Computed values

melt-quenched amorphous InGaZnO$_4$ (quench rate 270 K/ps), Zn atom (neighbours O at 1.95, 2.04 and 2.05 Å; H at 1.61 Å; nearest metal Zn at 2.75 Å; 1.61 Å from the defect) at an O vacancy holding two H (charge 0; as two H on metals; the missing O was bonded to 3 Zn; nearest metals Zn at 1.6 Å, Zn at 2.1 Å, Zn at 2.3 Å, Zn at 3.1 Å and In at 3.7 Å) / HSE06 ΔSCF on r²SCAN geometries (remark: not checked against measurements; a learned potential made the glass) / Zn 2p core-level binding energy shift relative to the Zn average in the defect-free film 0.09 eV